Compound; Symmetry; System; Method; Result
SnHgAgCuTe4; I-4; biaxially strained by +1.5% in the (001) plane; BEEF-vdW; "total energy per atom referenced to zero strain 2.681 meV per atom; avg. in-plane stress (+ = tension) 0.860 GPa"
Mo3W4; I4/mmm; uniaxially strained by +1% along [110]; r2SCAN; "total energy per atom referenced to zero strain 1.731 meV per atom; axial stress under uniaxial loading (tensile positive) 3.678 GPa"